The As_i^{×} defect in zinc-blende indium arsenide (F-43m) (As-rich case, periodic cell with 32 atoms) was studied in PET-OMat-S (machine-learned potential), where its ΔE_f equals 2.32 eV.